First-principles data

SrCaSe₂ in R3̄m; r²SCAN; energy of formation: -2.3 eV/atom
ScNiAl₂ in Cmcm; r²SCAN; energy of formation: -0.7 eV/atom
ScBeP in I4₁md; r²SCAN; energy of formation: -1.1 eV/atom
TlLa₂Cl₇ in R3; HSE; energy of formation: -2.3 eV/atom
Mg₃As₂Cl₁₂ in Cm; r²SCAN+rVV10; energy of formation: -1.6 eV/atom
TiCr₂C₂Cl₂ in P3̄m1; r²SCAN+rVV10; energy of formation: -0.9 eV/atom
KCr2F6 in I-4m2; r²SCAN+U+rVV10; energy of formation: -3.0 eV/atom
Th₃O₄F₄ in Cmmm; PBE0; energy of formation: -4.1 eV/atom
tetragonal LiYO₂; r²SCAN+U; energy of formation: -3.2 eV/atom
LiBe₂(BO₃)F₂ in C2; r²SCAN; energy of formation: -3.0 eV/atom
nickel rhodite (NiRh₂O₄) in Imma; r²SCAN; energy of formation: -0.9 eV/atom
LuW2B4 in Immm; r²SCAN; energy of formation: -0.6 eV/atom